Task: estimate the PET-MAD-S 1.6 (machine-learned potential) result for Mg₄CdHg₅Te₁₀ (space group #5).
Answer: transverse speed of sound in a polycrystal 1.340 km/s and elastic Debye temperature 137.9 K

Q: What does DFT-PBEsol give for K₂MgZrSe₄ (space group #10)?
A: The transverse speed of sound in a polycrystal is 2.423 km/s and the elastic Debye temperature is 271.9 K.

Q: What does SevenNet-l3i5 (machine-learned potential) give for MgZnFe2Pd12 (space group I4/mmm)?
A: The transverse speed of sound in a polycrystal is 2.469 km/s and the elastic Debye temperature is 334.5 K.

Q: What does DFT-r2SCAN give for Ba2ZrTaO6 (space group Fm-3m)?
A: The transverse speed of sound in a polycrystal is 3.574 km/s and the elastic Debye temperature is 488.1 K.

Task: estimate the MACE-MPA-0 (machine-learned potential) result for Ca₄Co₃NiO₄ (space group #69).
Answer: transverse speed of sound in a polycrystal 2.967 km/s and elastic Debye temperature 393.5 K

Q: What does DFT-r2SCAN give for Cu₃AlGa₂Te₆ (space group #157)?
A: The transverse speed of sound in a polycrystal is 1.936 km/s and the elastic Debye temperature is 213.7 K.

Q: What does DFT-PBEsol give for Li3AlGa2O6 (space group Cm)?
A: The transverse speed of sound in a polycrystal is 3.320 km/s and the elastic Debye temperature is 503.2 K.

Q: What does MACE-MPA-0+D3(BJ) (machine-learned potential) give for MgZn₂CdSSeTe₂ (space group #1)?
A: The transverse speed of sound in a polycrystal is 1.898 km/s and the elastic Debye temperature is 211.9 K.

Q: What does MACE-MPA-0 (machine-learned potential) give for PdPtAg2O4 (space group P2/m)?
A: The transverse speed of sound in a polycrystal is 1.749 km/s and the elastic Debye temperature is 242.6 K.

Q: What does MACE-MPA-0 (machine-learned potential) give for Zr4V8W4C7N (space group Fmm2)?
A: The transverse speed of sound in a polycrystal is 3.614 km/s and the elastic Debye temperature is 517.9 K.

Q: What does Stillinger-Weber (force field) give for Cd₂Hg₂Zn₄Se₇S (space group #6)?
A: The transverse speed of sound in a polycrystal is 2.122 km/s and the elastic Debye temperature is 241.9 K.

Q: What does MACE-MPA-0 (machine-learned potential) give for Nd₂Al₂SiGe₃ (space group #156)?
A: The transverse speed of sound in a polycrystal is 2.067 km/s and the elastic Debye temperature is 247.1 K.

Task: estimate the PET-OMat-S (machine-learned potential) result for Sc8BiSbTe6 (space group Fmm2).
Answer: transverse speed of sound in a polycrystal 2.407 km/s and elastic Debye temperature 268.4 K

Task: estimate the MACE-MPA-0 (machine-learned potential) result for Ta4Pt4Si3Ge (space group Cm).
Answer: transverse speed of sound in a polycrystal 1.842 km/s and elastic Debye temperature 245.3 K

Task: estimate the MACE-MPA-0 (machine-learned potential) result for Cd₈SeS₃Te₄ (space group #6).
Answer: transverse speed of sound in a polycrystal 1.602 km/s and elastic Debye temperature 169.0 K